crystal  symmetry  system  functional  surface energy [J/m2]
CrNbSi  P-62m, hexagonal  (10-10) facet, 11.4 Å film  DFT-PBEsol  3.12